Simulation summary

- Cu<sub>2</sub>MgSiSSe<sub>3</sub> [No. 8], at the lattice parameters of Cu<sub>2</sub>MnSiSSe<sub>3</sub>: LC-ωPBE (remark: doubtful: the result may have an error that comes from the set-up or the analysis) onset of strong absorption (10 per μm) 7.615 eV
- CsMg<sub>3</sub>ZnPAs<sub>2</sub> [No. 25], (010)-plane biaxial strain: -1.5%, cell clamped out of plane: GAM onset of strong absorption (10 per μm) 2.315 eV, reflectance at 589 nm 31.95 %, refractive index at 589 nm 3.574, extinction coefficient at 589 nm 0.291, refractive index at 193 nm 1.047, extinction coefficient at 193 nm 1.921
- indium monotelluride-I, +0.8% uniaxial strain parallel to [001]: HISS onset of strong absorption (10 per μm) 2.010 eV, reflectance at 589 nm 38.94 %, refractive index at 589 nm 4.252, extinction coefficient at 589 nm 0.520, refractive index at 193 nm 1.177, extinction coefficient at 193 nm 2.231
- Sc<sub>2</sub>VAsO<sub>8</sub> [No. 82]: DFT-r2SCAN onset of strong absorption (10 per μm) 3.214 eV, reflectance at 589 nm 17.19 %, refractive index at 589 nm 2.417, extinction coefficient at 589 nm 0.000, refractive index at 193 nm 2.545, extinction coefficient at 193 nm 1.166